Calculated properties

Task: estimate the rev-vdW-DF2 result for the band of the symmetric Si-N stretch of N bonded to two C and Si (mixed with the Si-C stretch of CH3 bonded to Si; symmetric N-C stretch of CH3 bonded to N; one mode per cell) at the reacting site after the step O-H* + SiMe2(NMe2)2 → O-SiMe(NMe2)2* + CH4 on α-cristobalite SiO2(101) with 4.9 single silanols per nm² (1.6 nm² cell) (remark: such values missed their lab check in r2SCAN+rVV10; the product may have lower forms; less sure, as it couples to atoms that were held).
Answer: harmonic vibrational wavenumber ν̃ 555 cm-1